[r2SCAN with HSE06 band edges] IGZO (ZnInGaO4) in R3m, #160, Bi_Ga center, Δμi = 0 for all elements, relative to the elemental phases (remark: not checked against measurements): formation energy with Fermi level in mid gap = 3.73 eV, most stable charge with Fermi level in mid gap = 1 e